We ran RPBE on r²SCAN geometries on Fe hopping between interstitial positions in dimolybdenum nitride in I4$_1$/amd and found that its m_Fe at the TS is 0 Bohr magnetons. When the gas-phase dissociative ionization e⁻ + Pt(CO)3(PMe3) → Pt(CO)2(PMe3) + CO⁺ + 2 e⁻ is calculated with ωB97M-V//ωB97X-D3(BJ) (remark: not checked against measurements), the thermodynamic threshold energy at 0 K is 14.93 eV. We ran HSE06 ΔSCF on r²SCAN+rVV10 geometries on an N atom (in C6H18N3Zr; bonded to 2 C and Zr; one of 3 alike) of the adsorbed product of the step O-H* + Zr(NMe2)4 → O-Zr(NMe2)3* + HNMe2 on a-HfO$_2$ (6.7 OH/nm²) (θ = 0.84 nm⁻²) (remark: its lab check passed, but had no case like this; one small patch, and a learned potential made the glass; the product may have lower forms) and found that its N 1s BE (vs. E$_{vac}$ of the adsorbate-free surface, one-point calibration to experiment) is 401.85 eV. We ran r2SCAN on a pair made of a substitutional Sb impurity and a Si self-interstitial in silicon (total magnetic moment 1 μB for q = +2 and 0 μB for q = +1) (remark: it has rearranged away from the named sites; the pair isn't bound at some charges) and found that its generalized coordinate change ΔQ, charge states +2/+1 is 2.03 amu^½ Å and its maximum displacement of any atom between the q = +2 and q = +1 geometries is 0.31 Å. We ran r²SCAN ΔSCF on r²SCAN+rVV10 geometries on an N atom (bonded to 2 C and Hf, and to Al of the surface; one of 3 alike) of intact adsorbed Hf(NEtMe)4 on clean AlN(10$\bar{1}$0) surface (θ = 0.59 nm⁻²) (remark: not checked against measurements; partly dissociated, with a bond stretched by over 18%; at best metastable, as a reacted form is lower) and found that its N 1s binding energy shift vs. N bound to 2 C and Hf in gaseous TEMAH is 0.57 eV, its N 1s binding energy shift excluding final-state screening, with respect to N bonded to 2 C and Hf in gas-phase TEMAHf is 1.55 eV and its final-state contribution to the N 1s core-level shift relative to N bonded to 2 C and Hf in gas-phase Hf(NEtMe)4 is -0.98 eV. We ran HSE06 on r²SCAN geometries on an In atom (bonded to 7 O; to 6 O without the defect; 4.00 Å from the defect) at interstitial H (charge -1; as H on metal; nearest metals Ga at 1.9 Å, In at 1.9 Å, Ga at 3.0 Å, Ga at 3.2 Å and Ga at 3.3 Å) in a-InGaZnO (In:Ga:Zn = 2:3:1) (remark: such values missed their lab check, which had only other elements; a learned potential made the glass; usually not the lowest form at this charge) and found that its ¹¹⁵In quadrupole coupling C_Q (eQV_zz/h) is -154 MHz. When the reaction In(OiPr)3* → In vacancy + In(OiPr)3(g) at a top In atom (originally bonded to 3 O and 3 F) on fluorinated bixbyite In2O3(111), with 3.4 F per nm² (1.78 nm² cell) is calculated with RPBE//r²SCAN+rVV10 (remark: not checked against measurements; a state may be metastable), the etch product desorption energy is 2.78 eV. When Au on the Si site in zinc-blende GeSi (ordered compound, not a random alloy, M$_{tot}$(q = -1) = 0 μB, M$_{tot}$(q = -2) = 1 μB) is calculated with r2SCAN (remark: the spin is unsure; the same atoms are lower as another defect; one charge would lose its carrier to a band), the generalized coordinate change ΔQ, charge states -1/-2 is 1.86 amu^½ Å and the maximum displacement of any atom between the q = -1 and q = -2 geometries is 0.08 Å.